Computed values

compound; symmetry; theory; remark; ΔE_mix vs. P4/mmm BaSr₂InO and P4/mmm CaSr₂InO [meV atom⁻¹]
BaCaSr₄In₂O₂; I4/mmm, tetragonal; PBEsol; doubtful: the cell and its end members may not have kept one structure; 13.03